V_O defect in amorphous InGaZnO4 generated with a cooling rate of 270 K/ps was studied in DFT-r2SCAN (remark: a learned potential made the glass; probably too shallow; leaves out levels buried in the valence band; some of its traps are shallow in r2SCAN, and may ionise in a larger cell), where its σ_sites of the occupied KS defect level, charge 0 equals 0.32 eV.
Within DFT-r2SCAN, H_i in a-Ga-Zn-O (Ga:Zn = 1:1) (remark: a learned potential made the glass; not checked against measurements; leaves out levels buried in the valence band; some of its traps are shallow in r2SCAN, and may ionise in a larger cell) is found to have a standard deviation over sites of the filled Kohn-Sham defect level (charge -1, as a hydroxyl beside two trapped electrons) of 0.33 eV.